PBEsol ΔSCF on r2SCAN+rVV10 geometries run on uncovered, distorted (100) face of TaN in its cubic phase, surface Ta atom (bonded to 5 N, and to S of the adsorbate; 0.6 Å below the adsorbate-free surface's top heavy atom) beside intact adsorbed EtSH, at a coverage of 0.65/nm² (remark: its lab check passed, but had no case like this; the thin slab distorts; the surface is metastable, as it has a lower form; the slab is probably too thin, so it may be 0.4 eV off) finished: Ta 4f7/2 BE shift from the substrate signal = -0.17 eV